Calculated properties

tavorite-type basic ferric sulfate in C2/c by r2SCAN+U → density 3.19 g/cm³, energy above competing phases -11 meV/atom
LaHfNbO6 in P312 by DFT-PBE → density 6.41 g/cm³, energy above competing phases 53 meV/atom, cohesive energy 7.25 eV/atom
VW4C4N in P3m1 by DFT-r2SCAN → density 13.95 g/cm³, energy above competing phases 65 meV/atom, cohesive energy 7.53 eV/atom, states at Fermi level 0.19 per eV per atom
LaCuI in P-3m1 by DFT-PBE → density 5.42 g/cm³, cohesive energy 3.85 eV/atom, states at Fermi level 0.56 per eV per atom
Ca2Ag(PO4)2 in P-1 by DFT-r2SCAN → density 3.60 g/cm³, energy above competing phases 17 meV/atom, cohesive energy 5.36 eV/atom
ThOsBr in P4/nmm by r2SCAN+rVV10 → density 11.04 g/cm³, cohesive energy 6.25 eV/atom, states at Fermi level 0.526 per eV per atom
SrHg3 in P63/mmc by DFT-PBE → density 10.12 g/cm³, energy above competing phases -35 meV/atom, cohesive energy 0.96 eV/atom, states at Fermi level 0.58 per eV per atom
ErRu2In in Fm-3m by DFT-r2SCAN → density 11.49 g/cm³, energy above competing phases 132 meV/atom, states at Fermi level 1.16 per eV per atom
perovskite dysprosium orthogallate by DFT-HSE06 → density 8.52 g/cm³, energy above competing phases 40 meV/atom
NaMnFeO3 in P3m1 by r2SCAN+U → density 4.62 g/cm³
NaBrO4 in Cmcm by DFT-PBE → density 2.85 g/cm³, energy above competing phases 237 meV/atom, cohesive energy 2.78 eV/atom
PbMnTeO6 in P312 by r2SCAN+rVV10 → density 6.67 g/cm³, energy above competing phases -32 meV/atom, cohesive energy 4.47 eV/atom [measured: PbMnTeO6 (kuranakhite, orthorhombic): density 6.66 g/cm³ (X-ray density)]
Ra2Ba3Br10 in Immm by r2SCAN+rVV10 → density 4.77 g/cm³, energy above competing phases 27 meV/atom, cohesive energy 4.17 eV/atom
HfCoGe in Pnma by DFT-PBE → density 11.24 g/cm³, energy above competing phases -61 meV/atom, cohesive energy 5.71 eV/atom, states at Fermi level 0.82 per eV per atom
Sr2GaO2(BO3) in C2 by r2SCAN+U → density 5.21 g/cm³
Cr4PtCuAu2 in P4/mmm by DFT-PBE → density 12.10 g/cm³, energy above competing phases 92 meV/atom, cohesive energy 3.96 eV/atom, states at Fermi level 0.48 per eV per atom
Y13Co6 in Im-3 by DFT-r2SCAN → density 5.18 g/cm³, energy above competing phases 75 meV/atom, cohesive energy 4.31 eV/atom, states at Fermi level 0.85 per eV per atom
LiCu3SeS in P21 by DFT-r2SCAN → density 4.62 g/cm³, energy above competing phases 79 meV/atom, cohesive energy 3.56 eV/atom
K2Pd3Pb4 in R-3m by DFT-r2SCAN → density 8.37 g/cm³, states at Fermi level 0.56 per eV per atom
Li3CoNbO5 in P1 by r2SCAN+U → density 4.53 g/cm³, energy above competing phases 31 meV/atom
LaMo4B4 in P42/n by DFT-r2SCAN → density 7.55 g/cm³, energy above competing phases 183 meV/atom, cohesive energy 5.97 eV/atom, states at Fermi level 0.61 per eV per atom
Ta6CN2 in P-3m1 by DFT-r2SCAN → density 15.39 g/cm³, energy above competing phases 78 meV/atom, cohesive energy 8.06 eV/atom, states at Fermi level 0.41 per eV per atom
ScNi3B in Pm-3m by DFT-r2SCAN → density 6.59 g/cm³, cohesive energy 5.24 eV/atom, states at Fermi level 0.726 per eV per atom
GaCrO3 in P21/m by r2SCAN+U → density 5.07 g/cm³, energy above competing phases 19 meV/atom